DFT results

Calculations on the bond scission of adsorbed CH<sub>3</sub>NH<sub>2</sub> that gives CH<sub>2</sub>NH<sub>2</sub>* and H* on copper (111) with r2SCAN+rVV10//rev-vdW-DF2 (remark: not checked against measurements) yield a reaction energy at infinite separation of the adsorbed species of 0.80 eV.
With rev-vdW-DF2//r2SCAN+rVV10, we obtain for the reaction Hf(OiPr)4 → C12H27HfO4* + H* (by C-H scission; Hf(OiPr)4 = tetraisopropoxohafnium) at a full inhibitor layer of butanethiol (bound by BuSH → C4H9* + S* + ½ H2; 2.7 per nm²) on clean W(110) surface (lateral cell area: 1.48 nm²) (remark: not checked against measurements) an energy change of reaction from isolated reactants to adsorbed products of -0.65 eV.
Calculations on the reaction B-N + NH3 → B-NH2 + H-N of one molecule with one B-N bond in a-BN (sp²) (bond selected as typical, B–N distance 1.46 Å, first shell of 3 N for the attacked B and 3 B for the leaving N, B–N–B angles involving the bond 106°, 128°) with rev-vdW-DF2 on r2SCAN+rVV10 geometries (remark: the same calculation in r2SCAN+rVV10 missed its lab check on reaction energies; the glass is a bond-switching model; other bonds change too) yield a reaction energy ΔE referenced to the isolated molecule and the bare glass, negative if favorable of 0.05 eV.
With rev-vdW-DF2, we obtain for the reaction Ti(N(CH3)2)(NH3)(Cp)* → Ti(NH3)(Cp)* + N(CH3)2* on N/Ti-terminated TiN(100) (remark: this method puts whole depositions too far uphill) a reaction energy at infinite separation of the adsorbed species of 0.93 eV.